xenotime-type LuAsO₄, ion: H, by: interstitial, directions: 3 by HSE06 (on a learned potential's structures, which DFT didn't relax again where its forces were small, with any size correction from that potential's own relaxations, and in HSE06's lattice) → HSE06-calculated migration energy Em for 3D diffusion of H_i 0.60 eV
SrMnO₃ in C222₁, No. 20 by HSE06 (on a learned potential's structures, which DFT didn't relax again where its forces were small, with any size correction from that potential's own relaxations, and in HSE06's lattice) → HSE06-calculated migration energy Em for 3D diffusion of H_i 0.90 eV
Ac4Al3CrO12 in Im-3m, ion: H, by: interstitial, directions: 3 by a search for hops corrected in HSE06 (with a learned potential, which alone relaxed some or all structures) → HSE06-calculated migration energy Em for 3D diffusion of H_i 0.23 eV
Li₃VO₄ in I4̄2m, No. 121, ion: H, by: interstitial, directions: 3 by a search for hops corrected in HSE06 (with a learned potential, which alone relaxed some or all structures) → HSE06-calculated migration energy Em for 3D diffusion of H_i 0.35 eV
FeVO₄ in P4̄3m, No. 215, ion: H, by: interstitial, directions: 3 by a search for hops corrected in HSE06 (with a learned potential, which alone relaxed some or all structures) → HSE06-calculated migration energy Em for 3D diffusion of H_i 0.13 eV
Ho₃Th₂Pa₃O₁₆ in Im3̄m, No. 229, ion: H, by: interstitial, directions: 3 by HSE06 (on a learned potential's structures, which DFT didn't relax again where its forces were small, with any size correction from that potential's own relaxations, and in HSE06's lattice) → HSE06-calculated migration energy Em for 3D diffusion of H_i 0.44 eV
Ba2CaTi3O9 in P3m1, ion: H, by: interstitial, directions: 3 by HSE06 (on a learned potential's structures, which DFT didn't relax again where its forces were small, with any size correction from that potential's own relaxations, and in HSE06's lattice) → HSE06-calculated migration energy Em for 3D diffusion of H_i 0.77 eV
SO₃ in P2₁2₁2₁, No. 19, ion: H, by: interstitial, directions: 3 by a search for hops corrected in HSE06 (with a learned potential, which alone relaxed some or all structures) → HSE06-calculated migration energy Em for 3D diffusion of H_i 0.20 eV